First-principles data

At the Boltzmann equation in r2SCAN+U level, Gd₃CuO₆ (space group P1̄) (temperature: 300) shows a mean width of the phonons, as a share of their frequency, in r2SCAN+U at 300 K of 2.7 % and a share of the lattice thermal conductivity that is tunnelling between modes at 300 K by the Boltzmann equation in r2SCAN+U of 13.45 %.
According to Boltzmann equation in r2SCAN+U, LaMoO₃ (space group Pnma) (temperature: 300) has a mean width of the phonons, as a share of their frequency, in r2SCAN+U at 300 K of 2.2 % and a share of the lattice thermal conductivity that is tunnelling between modes at 300 K by the Boltzmann equation in r2SCAN+U of 7.13 %.